When Ti$_2$HfC$_3$ [P$\bar{3}$m1, No. 164] is calculated with DFT-HSE06, the C33 is 529.3 GPa, the C44 is 156.8 GPa and the VRH Poisson's ratio is 0.316.
We ran PBEsol+D3(BJ) on Si5GeSn4 [I-4m2] and found that its C33 is 105.9 GPa, its C44 is 49.84 GPa, its VRH Poisson's ratio is 0.252, its Vickers hardness predicted by an empirical model is 6.067 GPa, its longitudinal acoustic velocity (polycrystalline average) is 5.188 km/s and its shear sound speed (polycrystalline) is 2.987 km/s.
We ran DFT-PBEsol on MgYZn4 [P6/mmm] and found that its C33 is 76.53 GPa, its C44 is 38.56 GPa, its directionally averaged bare plasma frequency is 5.698 eV, its Drude ħω_p (ab-plane component) is 5.312 eV, its intraband plasma frequency ω$_p$ (E ∥ c) is 6.399 eV and its direction-averaged ρλ is 11.34 10⁻¹⁶ Ω m².
We ran DFT-PBEsol on AlCoCaSi$_2$ [I$\bar{4}$m2, No. 119] and found that its C33 is 218.0 GPa, its C44 is 74.40 GPa, its VRH Poisson's ratio is 0.250, its longitudinal acoustic velocity (polycrystalline average) is 7.106 km/s, its shear sound speed (polycrystalline) is 4.105 km/s and its elastic-constant Debye temperature T$_D$ is 539.9 K.
We ran DFT-PBEsol on AlGeSb [R$\bar{3}$m, No. 166] and found that its C33 is 111.9 GPa, its C44 is 23.35 GPa, its VRH Poisson's ratio is 0.288, its Vickers hardness predicted by an empirical model is 4.017 GPa, its longitudinal acoustic velocity (polycrystalline average) is 4.474 km/s and its shear sound speed (polycrystalline) is 2.441 km/s.
When AlGa$_2$HgBa [I$\bar{4}$m2, No. 119] is calculated with DFT-PBEsol, the C33 is 98.44 GPa, the C44 is 44.07 GPa, the VRH Poisson's ratio is 0.235, the longitudinal acoustic velocity (polycrystalline average) is 3.751 km/s, the shear sound speed (polycrystalline) is 2.207 km/s and the elastic-constant Debye temperature T$_D$ is 256.6 K.
When VZrAs [I4/mmm, No. 139] is calculated with DFT-PBEsol, the C33 is 274.9 GPa, the C44 is 81.53 GPa and the VRH Poisson's ratio is 0.311.
When Hf2TaSe2Te4 [P3m1] is calculated with rVV10, the C33 is 45.51 GPa, the C44 is 13.81 GPa and the VRH Poisson's ratio is 0.229.
We ran DFT-PBEsol on AlLiSiO$_4$ [I$\bar{4}$, No. 82] and found that its C33 is 107.2 GPa, its C44 is 56.42 GPa, its VRH Poisson's ratio is 0.247, its longitudinal acoustic velocity (polycrystalline average) is 6.752 km/s, its shear sound speed (polycrystalline) is 3.914 km/s and its elastic-constant Debye temperature T$_D$ is 571.4 K.
When Nb2Si [I4/mcm] is calculated with DFT-PBEsol, the C33 is 297.0 GPa, the C44 is 121.9 GPa, the VRH Poisson's ratio is 0.283, the longitudinal acoustic velocity (polycrystalline average) is 6.789 km/s, the shear sound speed (polycrystalline) is 3.738 km/s and the elastic-constant Debye temperature T$_D$ is 492.6 K.
When InAu$_2$Zr$_3$ [P4/mmm, No. 123] is calculated with DFT-PBEsol, the C33 is 194.5 GPa, the C44 is 82.60 GPa, the directionally averaged bare plasma frequency is 5.115 eV, the Drude ħω_p (ab-plane component) is 5.510 eV, the intraband plasma frequency ω$_p$ (E ∥ c) is 4.217 eV and the direction-averaged ρλ is 10.05 10⁻¹⁶ Ω m².
We ran DFT-PBEsol on ZrHfSi [P4/nmm, No. 129] and found that its C33 is 308.2 GPa, its C44 is 76.82 GPa and its VRH Poisson's ratio is 0.282.
When InNb$_4$SiC$_2$ [P$\bar{6}$m2, No. 187] is calculated with DFT-PBEsol, the C33 is 295.2 GPa, the C44 is 145.2 GPa, the VRH Poisson's ratio is 0.272, the longitudinal acoustic velocity (polycrystalline average) is 6.555 km/s, the shear sound speed (polycrystalline) is 3.669 km/s and the elastic-constant Debye temperature T$_D$ is 497.9 K.
We ran DFT-PBEsol on BaPBiO$_6$ [P312, No. 149] and found that its C33 is 122.0 GPa, its C44 is 35.08 GPa, its VRH Poisson's ratio is 0.320, its longitudinal acoustic velocity (polycrystalline average) is 5.078 km/s, its shear sound speed (polycrystalline) is 2.611 km/s and its elastic-constant Debye temperature T$_D$ is 356.9 K.
When Mo$_3$W$_2$Nb$_4$ [P$\bar{3}$m1, No. 164] is calculated with DFT-PBEsol, the C33 is 352.8 GPa, the C44 is 117.0 GPa, the VRH Poisson's ratio is 0.323, the longitudinal acoustic velocity (polycrystalline average) is 5.672 km/s, the shear sound speed (polycrystalline) is 2.900 km/s and the elastic-constant Debye temperature T$_D$ is 381.6 K.
When LuZr3In2 [P-3m1] is calculated with HSEsol, the C33 is 172.5 GPa, the C44 is 51.95 GPa, the VRH Poisson's ratio is 0.270, the longitudinal acoustic velocity (polycrystalline average) is 4.472 km/s, the shear sound speed (polycrystalline) is 2.511 km/s and the elastic-constant Debye temperature T$_D$ is 294.4 K.
When trigonal SSeTe2Ti2 [P3m1, No. 156] is calculated with rVV10, the C33 is 44.70 GPa, the C44 is 9.09 GPa and the VRH Poisson's ratio is 0.274.
When Au$_4$PdSr [P$\bar{6}$m2, No. 187] is calculated with DFT-HSE06, the C33 is 190.2 GPa, the C44 is 33.36 GPa, the VRH Poisson's ratio is 0.330, the longitudinal acoustic velocity (polycrystalline average) is 3.448 km/s, the shear sound speed (polycrystalline) is 1.739 km/s and the elastic-constant Debye temperature T$_D$ is 210.8 K.
We ran DFT-PBEsol on Ca2PtRh3 [R-3m] and found that its C33 is 258.3 GPa, its C44 is 68.34 GPa, its directionally averaged bare plasma frequency is 4.549 eV, its Drude ħω_p (ab-plane component) is 4.539 eV, its intraband plasma frequency ω$_p$ (E ∥ c) is 4.568 eV and its direction-averaged ρλ is 11.89 10⁻¹⁶ Ω m².
When K$_2$N$_3$I [P4/mbm, No. 127] is calculated with DFT-PBEsol, the C33 is 33.39 GPa, the C44 is 8.21 GPa, the VRH Poisson's ratio is 0.247, the longitudinal acoustic velocity (polycrystalline average) is 3.368 km/s, the shear sound speed (polycrystalline) is 1.952 km/s and the elastic-constant Debye temperature T$_D$ is 226.4 K.
When CoMnBaP$_2$ [I$\bar{4}$m2, No. 119] is calculated with DFT-PBEsol, the C33 is 118.8 GPa, the C44 is 57.79 GPa, the VRH Poisson's ratio is 0.240, the longitudinal acoustic velocity (polycrystalline average) is 5.459 km/s, the shear sound speed (polycrystalline) is 3.194 km/s and the elastic-constant Debye temperature T$_D$ is 407.3 K.
When W4C2SiGe [P-6m2] is calculated with DFT-PBEsol, the C33 is 355.0 GPa, the C44 is 108.5 GPa, the VRH Poisson's ratio is 0.355, the longitudinal acoustic velocity (polycrystalline average) is 5.146 km/s, the shear sound speed (polycrystalline) is 2.437 km/s and the elastic-constant Debye temperature T$_D$ is 347.9 K.
When CuNbHf [P4/nmm, No. 129] is calculated with DFT-PBEsol, the C33 is 236.0 GPa, the C44 is 59.42 GPa, the intraband plasma frequency ω$_p$ (E ∥ c) is 3.660 eV, the direction-averaged ρλ is 8.460 10⁻¹⁶ Ω m², the ab-plane ρ × λ is 6.670 10⁻¹⁶ Ω m² and the ρλ along the c-axis is 18.25 10⁻¹⁶ Ω m².
When Pb$_5$Sb$_2$OTe [P4/mmm, No. 123] is calculated with N12, the C33 is 106.4 GPa, the C44 is 9.66 GPa, the VRH Poisson's ratio is 0.313, the longitudinal acoustic velocity (polycrystalline average) is 2.891 km/s, the shear sound speed (polycrystalline) is 1.510 km/s and the elastic-constant Debye temperature T$_D$ is 162.4 K.
We ran DFT-PBEsol on BiInO2S [P4mm] and found that its C33 is 129.8 GPa, its C44 is 12.57 GPa, its VRH Poisson's ratio is 0.360, its longitudinal acoustic velocity (polycrystalline average) is 4.282 km/s, its shear sound speed (polycrystalline) is 2.002 km/s and its elastic-constant Debye temperature T$_D$ is 255.3 K.
We ran DFT-r2SCAN on Al$_5$NbTi$_2$ [I4/mmm, No. 139] and found that its C33 is 214.8 GPa, its C44 is 115.1 GPa, its VRH Poisson's ratio is 0.230, its longitudinal acoustic velocity (polycrystalline average) is 7.529 km/s, its shear sound speed (polycrystalline) is 4.459 km/s and its elastic-constant Debye temperature T$_D$ is 585.4 K.
We ran HSE12 on Zr$_2$HfB$_6$ [P6/mmm, No. 191] and found that its C33 is 483.4 GPa, its C44 is 284.1 GPa, its VRH Poisson's ratio is 0.118, its longitudinal acoustic velocity (polycrystalline average) is 8.845 km/s, its shear sound speed (polycrystalline) is 5.820 km/s and its elastic-constant Debye temperature T$_D$ is 879.6 K.
We ran DFT-PBEsol on indium phosphate [I4$_1$/amd, No. 141] and found that its C33 is 396.7 GPa, its C44 is 69.61 GPa, its max. Γ phonon freq. (computed cell) is 1026 1/cm, its VRH Poisson's ratio is 0.318, its longitudinal acoustic velocity (polycrystalline average) is 6.663 km/s and its shear sound speed (polycrystalline) is 3.440 km/s.
We ran DFT-HSE06 on Ta$_2$Ti$_2$N$_3$ [I4/mmm, No. 139] and found that its C33 is 647.4 GPa, its C44 is 134.2 GPa, its VRH Poisson's ratio is 0.268, its longitudinal acoustic velocity (polycrystalline average) is 7.001 km/s, its shear sound speed (polycrystalline) is 3.943 km/s and its elastic-constant Debye temperature T$_D$ is 585.6 K.
We ran DFT-PBEsol on tetragonal hafnia and found that its C33 is 341.5 GPa, its C44 is 30.23 GPa and its VRH Poisson's ratio is 0.333. Experiment gives HfO2 (phase not stated) a Poisson's ratio of 0.2.
We ran DFT-PBEsol on W$_2$PbBaO$_8$ [I$\bar{4}$m2, No. 119] and found that its C33 is 140.2 GPa, its C44 is 7.05 GPa, its VRH Poisson's ratio is 0.400, its longitudinal acoustic velocity (polycrystalline average) is 3.530 km/s, its shear sound speed (polycrystalline) is 1.441 km/s and its elastic-constant Debye temperature T$_D$ is 185.1 K.
When SrMo2Si2C [P4/mmm] is calculated with SOGGA11, the C33 is 178.1 GPa, the C44 is 82.37 GPa, the VRH Poisson's ratio is 0.208, the longitudinal acoustic velocity (polycrystalline average) is 6.615 km/s, the shear sound speed (polycrystalline) is 4.016 km/s and the elastic-constant Debye temperature T$_D$ is 514.7 K.